H-elimination step cyclo[CCH(O)CH2CH2CCHCHCH]* → cyclo[C(O)CCHCHCHCCH2CH2]* + H* on an Rh(211) slab by r2SCAN+rVV10//rev-vdW-DF2 (remark: not checked against measurements; the slab's lower magnetic state isn't used) → reaction energy (each species adsorbed separately) -0.29 eV
clean W(110) surface, reaction [C4H10O3P]* + MoOCl4 → Cl* + [C4H10O3P]MoOCl3* at a full inhibitor layer of butylphosphonic acid (bound by BuPO3H2 → PC4H10O3* + ½ H2; 5.4 per nm²), less one molecule per cell,, simulation cell cross-section 1.48 nm² by r2SCAN+rVV10 (remark: not checked against measurements; from a constrained structure, not a true saddle; the adsorbed precursor is ionized, so this holds only at about one per cell; the reference layer relaxed to a lower form) → activation barrier (from the adsorbed state) 1.16 eV
reaction (Cp)* → cyclo[CCHCHCHCH]* + H* on Si-terminated MnP-type RhSi(011) (axes b < a < c) by optB88-vdW//rev-vdW-DF2 (remark: not checked against measurements) → reaction energy (each species adsorbed separately) 0.28 eV
Si-terminated bare CoSi2(111) surface (outermost trilayer Si-Co-Si), F atom (bonded to C; one of 2 alike) of intact adsorbed CF2, surface coverage 0.91 nm⁻² by r2SCAN ΔSCF on r2SCAN+rVV10 geometries (remark: not checked against measurements; at best metastable, as a reacted form is lower) → core-level F 1s binding-energy shift (relative to F bonded to C in gaseous CF2, after adding the adsorbate-free surface's work function) -4.61 eV, initial-state part of the F 1s shift (relative to F bonded to C in gaseous CF2, after adding the adsorbate-free surface's work function) -1.09 eV, final-state (screening) part of the F 1s shift (relative to F bonded to C in gaseous CF2, after adding the adsorbate-free surface's work function) -3.52 eV
rutile phase of TiO2, (101) film strained 25% of the way to the lattice of IrO2, space group P21/c, the ideal rutile cell's axes by r2SCAN+rVV10 (remark: not checked against measurements) → lattice constant a 4.595 Å, lattice constant b 4.556 Å, lattice constant c 2.953 Å, volume per formula unit 30.91 Å³, largest deviation of a cell angle from 90° 0.1 degrees
amorphous In-Ga-Zn oxide (In:Ga:Zn = 4:2:3), O atom (neighbours In at 2.12 Å (which has 6 O), In at 2.14 Å (6 O), In at 2.18 Å (6 O); 2.84 Å from the defect) at an O vacancy (charge +1; the missing O was bonded to 2 In and 1 Ga; nearest metals Ga at 1.7 Å, In at 2.0 Å, In at 2.1 Å, In at 3.1 Å and Ga at 3.2 Å) by HSE06 on r2SCAN geometries (remark: a learned potential made the glass; this form is never the stable one in HSE06) → net s spin on the atom (in its PAW sphere) 0.006 electrons, net p spin on the atom (in its PAW sphere) 0.044 electrons
a 2-atom Mg cluster on bare TiN(111), ending in Ti, lowest form found, unreacted with the surface by RPBE (remark: the same calculation in r2SCAN+rVV10 missed its lab check; the program warned about an electronic state; the slab's magnetism may be an artefact) → binding energy per atom against isolated adatoms (positive if bound) 0.02 eV, energy to detach one atom as an isolated adatom 0.03 eV, energy per atom relative to the bulk metal -0.32 eV, binding energy per atom against free atoms (positive if bound) 1.66 eV
surface dissociation step CH3CCHC* + * → CH2CCHC* + H* on Al/Ir-terminated IrAl(110) by harmonic transition-state theory on optB88-vdW//rev-vdW-DF2 (remark: the same calculation in rev-vdW-DF2 missed its lab check on barriers) → log10 of the forward rate constant in s⁻¹ (200 °C) 5.0, log10 of the forward rate constant in s⁻¹ (300 °C) 6.1, log10 of the forward rate constant in s⁻¹ (400 °C) 6.9, log10 of the backward rate constant in s⁻¹ (300 °C, per site at unit coverages) 5.1
clean GaP(110), reaction Si (adatom) + Ga (top layer) → Si (top layer) + Ga (adatom) (incorporation of an adatom), 1.25 nm² cell by HSE06-D3(BJ)//r2SCAN+rVV10 (remark: its k-points omit Γ, so the gap may be too wide) → calculated gap of the thin slab with its surface states (with Si as an adatom) 1.70 eV, highest occupied level of the slab (with Si as an adatom, relative to vacuum) -5.65 eV, lowest unoccupied level of the slab (with Si as an adatom, relative to vacuum) -3.95 eV, calculated gap of the thin slab with its surface states (with Si in the top layer, and the Ga atom that it displaced as an adatom nearby) 2.06 eV, highest occupied level of the slab (with Si in the top layer, and the Ga atom that it displaced as an adatom nearby, relative to vacuum) -5.49 eV, lowest unoccupied level of the slab (with Si in the top layer, and the Ga atom that it displaced as an adatom nearby, relative to vacuum) -3.43 eV
bare Cu(111), tetrakis(dimethylamido)zirconium adsorbed on a full inhibitor layer of butanethiol (bound by BuSH → C4H9S* + ½ H2; 6.1 per nm²), less one molecule per cell,, 1.48 nm² cell by transition-state theory on optB88-vdW//r2SCAN+rVV10 (remark: not checked against measurements; with estimated vibrations) → log10 of the rate constant of molecular desorption in s⁻¹ (150 °C) 9.4, log10 of the rate constant of molecular desorption in s⁻¹ (250 °C) 11.3, log10 of the rate constant of molecular desorption in s⁻¹ (350 °C) 12.5
W–O bond cleavage in WO2(OH)-OWO2OH (WO3 cluster model) by HO2⁻ in aqueous solution with the anion's O–O bond left intact, pathway with the entering group first bound to the metal, at 1 M etchant with 3 more explicit waters by ωB97M-V/SMD//B3LYP-D4 (remark: this method missed its lab check; in ωB97M-V/SMD it lies below a neighboring minimum, so is no barrier from that side; includes the metal's uptake of water; the metal may hold too few waters; forms with a further bridge, which can be much lower, were left out) → Gibbs energy of the second transition state relative to the separated reactants (H transfer, 25 °C) -80.1 kJ/mol, Gibbs energy of the third transition state relative to the separated reactants (W-O breaks, 25 °C) -62.1 kJ/mol
the gas-phase ion-pair formation e⁻ + TiF2(NH2) → TiF(NH2)⁺ + F⁻ + e⁻ by CCSD(T)//ωB97X-D3(BJ) (remark: not checked against measurements) → thermochemical threshold energy at 0 K 10.33 eV
N on the O site of an amorphous Al2O3 film stacked between Ru(0001) electrodes, 1.4 Å from the outermost electrode layer at interface 1, site with 2 Al + 1 Ru nearest neighbours, areal density 10.5×10¹³ cm⁻² by DFT-PBEsol (remark: one site in one model; the defect moves or rebonds away from this site; not checked against measurements) → formation energy at the electrode's Fermi level (against N2 molecules and O2 molecules) 2.08 eV
monoclinic ZrO2, space group P21/c, with Ti substituted on 6.25% of the cation sublattice, on a (001) polar-phase template at -1% epitaxial strain, in its own energetically favored orientation, one Zr30Ti2O64 quasirandom configuration by DFT-r2SCAN (remark: not checked against measurements) → energy relative to the polar Pca21 film -44.3 meV per formula unit
amorphous In-Ga-Zn oxide (In:Ga:Zn = 1:4:1), O atom (bonded to 2 Ga and 1 Zn; 3.51 Å from the defect) at interstitial H (charge -1; as a hydroxyl; nearest metals Ga at 2.4 Å, Zn at 2.6 Å, In at 2.8 Å, In at 2.9 Å and Ga at 3.2 Å) by HSE06 on r2SCAN geometries (remark: such values missed their lab check; a learned potential made the glass; metals trap two of the electrons, and in HSE06 such forms are almost never as stable as charge +1) → quadrupole coupling C_Q of ¹⁷O 6.09 MHz
surface step RuF5* + AlCl3* → AlCl3F* + RuF4* on the aluminum-terminated (100) face of RuAl by harmonic transition-state theory on optB88-vdW//rev-vdW-DF2 (remark: the same calculation in rev-vdW-DF2 missed its lab check on barriers) → log10 of the forward rate constant in s⁻¹ (200 °C, per site at unit coverages) 6.9, log10 of the forward rate constant in s⁻¹ (300 °C, per site at unit coverages) 8.0, log10 of the forward rate constant in s⁻¹ (400 °C, per site at unit coverages) 8.8, log10 of the backward rate constant in s⁻¹ (300 °C, per site at unit coverages) -10.9
hydrogenated amorphous silicon carbonitride (SiCN:H) with 39% H (modelled as Si36N22C28H54), reaction Si-H + H2O → Si-OH + H2 of one molecule with one Si-H bond, at one 1.5 Å bond picked for a low transition state, with the attacked Si bonded to 1 H, 1 N and 2 C, and the leaving H to 1 Si by transition-state theory on r2SCAN+rVV10 (remark: not checked against measurements; the glass is a bond-switching model; no tunnelling or back reaction) → log10 of the prefactor in s⁻¹ (including the zero-point term, 25 °C) 13.4, log10 of the rate constant in s⁻¹ (once the molecule is beside the bond, 400 °C) -0.3, log10 of the rate per bond in s⁻¹ (in equilibrium with the gas at 1 bar, 400 °C) -3.2, log10 of the prefactor in s⁻¹ (including the zero-point term, 400 °C) 12.1, log10 of the rate constant in s⁻¹ (once the molecule is beside the bond, 900 °C) 4.5, log10 of the rate per bond in s⁻¹ (in equilibrium with the gas at 1 bar, 900 °C) 0.5
amorphous In-Ga-Zn oxide (In:Ga:Zn = 1:1:2), O atom (neighbours Zn at 1.93 Å (which has 4 O), In at 2.09 Å (6 O), In at 2.22 Å (6 O); 3.24 Å from the defect) at an O vacancy (charge +1; the missing O was bonded to 1 In and 2 Zn; nearest metals Zn at 1.9 Å, In at 2.0 Å, Zn at 2.4 Å, Zn at 2.8 Å and In at 3.4 Å) by DFT-r2SCAN (remark: a learned potential made the glass; this form is never the stable one in HSE06) → net s spin on the atom (in its PAW sphere) 0.005 electrons, net p spin on the atom (in its PAW sphere) 0.059 electrons
baddeleyite-type HfO2, W substitutional on Hf, most favourable atomic arrangement for each defect charge by DD-r2SCAN (remark: the supercell may bias an open shell's anisotropy; not checked against measurements) → lowest principal value of the elastic dipole (positive if it expands the crystal) (charge 0) -5.0 eV, middle principal value of the elastic dipole (positive if it expands the crystal) (charge 0) -4.0 eV, highest principal value of the elastic dipole (positive if it expands the crystal) (charge 0) -1.8 eV
diamond-cubic Ge (Fd-3m) with 3.12% of its atoms replaced by B (1.4×10²¹ cm⁻³), periodic charge-neutral doping, pristine r2SCAN lattice constants, SOC not included, using the L-valley conduction band edge by TASK on r2SCAN geometries (remark: not checked against measurements) → shift of the valence band edge on doping (aligned at the host's cores) 0.108 eV, spectral weight kept by the valence band edge 98 %, share of the valence band edge on B 2.6 %, shift of the conduction band edge on doping (aligned at the host's cores) 0.029 eV, spectral weight kept by the conduction band edge 96 %, share of the conduction band edge on B 2.2 %
thermal ALD of MoSi2 on Si-terminated tetragonal MoSi2(112) using MoF6 and then SiH4, doses: 10 Pa for 2 s then 100 Pa for 10 s, with 5 s purges by a mean-field microkinetic model on r2SCAN+rVV10//rev-vdW-DF2 (worse than guessing on published processes) (remark: this model missed its lab check; some by-products' volatility is assumed; saturation is unsure, as dense layers rebuild the surface; self-limited growth, off the film's composition; not yet steady) → net Mo growth per cycle (200 °C) 0.25 atoms/nm², net Si growth per cycle (200 °C) 0.032 atoms/nm²
oxidation of the Ge–Si bond in the SiGe cluster model Ge(OH)2F-SiH3 by H2O2 in aqueous solution, stepwise oxidative pathway, 1 M etchant, 3 added explicit waters by r2SCAN-D4/SMD//B3LYP-D4 (remark: this method missed its lab check; ωB97M-V's barriers for Ge and SiGe are far above those from measured etch rates) → Gibbs energy barrier at 25 °C (largest rise from the reactants or any minimum reached first) 40.7 kJ/mol, log10 of the Eyring rate per bond in s⁻¹ (25 °C, 1 mol/L of etchant) 5.7
isolated La⁰–Au⁰ atom pair, lowest-energy state found, zero impact parameter, as a function of c.m. collision energy by scalar-relativistic ωB97M-V (remark: not checked against measurements) → distance of closest approach (at 1000 eV) 0.779 Å, distance of closest approach (at 3000 eV) 0.575 Å
rutile TiO2 (space group P42/mnm, #136), Se substitutional on O by DFT-HSE06 (remark: a further charge may be stable) → highest stable charge 6 e, lowest stable charge 0.00 e
diamond cubic Si (space group Fd-3m), Mn on Si's site, net spin 3 μB at charge 0 and 4 μB at charge -1 by DD-r2SCAN (remark: may be a broken-symmetry spin state; such values missed their lab check) → emission width at 0 K (electron capture at charge 0) 0.10 eV, emission width at 0 K (hole capture at charge -1) 0.10 eV
NH2 on an amorphous SiO2 film surface with [OH] = 4.1 nm⁻², adsorbed as the whole molecule, 0.69 per square nanometre by r2SCAN+rVV10 (remark: one small patch, and a learned potential made the glass; the surface is metastable, as it has a lower form) → deformation energy of the surface 0.09 eV, deformation energy of the adsorbate 0.01 eV, interaction energy of the deformed adsorbate and surface -0.84 eV, nonlocal dispersion term of the adsorption energy -0.11 eV, zero-point energy change on adsorption 0.10 eV, highest harmonic wavenumber of the adsorbate 3496 cm-1
the reaction SiCl2N(C(CH3)(NCH3))(CH3)* → SiClN(C(CH3)(NCH3))(CH3)* + Cl* on Ni-terminated δ-Ni2Si(100) (axes b < a < c) by optB88-vdW//rev-vdW-DF2 (remark: not checked against measurements) → reaction energy (each species adsorbed separately) -0.18 eV
vacancy-compensated Zn-doped ZrO2 (monoclinic, P21/c) with 3.12% Zn on cation sites and 1.56% vacancies on O sites, on a (001) polar-phase template at -2% epitaxial strain, in its own energetically favored orientation, one Zr31ZnO63 quasirandom configuration by r2SCAN+rVV10 (remark: not checked against measurements) → mean static permittivity (at fixed strain) 18.7, static permittivity normal to the film (at fixed strain, with its long axis along the film's normal and its twofold axis in the film's plane) 16.1, mean optical permittivity 4.87, lowest principal static permittivity (at fixed strain) 15.8, middle principal static permittivity (at fixed strain) 19.6, highest principal static permittivity (at fixed strain) 20.6
a free-standing (100) film of 2 cation layers cut from θ (C2/m) Al2O3, indexed on a 11.8 × 2.9 × 5.6 Å cell, bare by one-shot HSE06 on r2SCAN+rVV10 orbitals and geometries (remark: this method missed its lab check; the k-mesh can miss a band edge) → ionisation energy (from the bulk band edge, mean of both faces) 7.96 eV
aqueous complex formation ([Ni(H2O)6]^2+ + C4H13N3 = [Ni(C4H13N3)(H2O)3]^2+ + 3 H2O), ligand, in any protonation state: diethylenetriamine by ωB97M-V/C-PCM//B3LYP-D4 with no outer waters (remark: the same calculation in ωB97M-V/SMD missed its lab check) → log10 of the binding constant at 25 °C 24.1
second intermediate in the aqueous oxidation of the Si-Si bond of Si(OH)-Si at a corner of a ten-atom cage cut from silicon and capped with H, as on a (111) face (a cluster model of silicon) by H2O2, 3 further explicit waters, etchant at 1 mol/L, multistep oxidation; at this point: adduct by ωB97M-V/SMD//B3LYP-D4 → Si-Si Wiberg bond order (bond to the leaving group) 0.79, intrinsic atomic orbital charge on the central Si 0.66 e, intrinsic atomic orbital charge on the leaving Si 0.12 e
4H-SiC, S substitutional on Si, k configuration on the Si sublattice, M(q = +1) = 1 μ_B, M(q = 0) = 0 μ_B by HISS + one-dimensional multiphonon theory with HSE06 coupling (remark: the same atoms are lower as another defect; from an extrapolated curve; other routes probably dominate; such values missed their lab check badly, and real capture can be far faster) → direct multiphonon capture cross-section at 300 K (electron capture at charge +1) 1.2e-16 cm²